crystal & case & theory & remark & quadrupole coupling C_Q of ¹⁷O [MHz] \\
\hline
low-density amorphous structure of InGaZnO4 at 5.53 grams per cubic centimetre & O atom (bonded to 1 In, 1 Ga and 2 Zn at 1.83 to 2.19 Å), defect-free, melt-quenched sample 8 & HSE06 on r²SCAN geometries & such values missed their lab check; a learned potential made the glass & -2.49 \\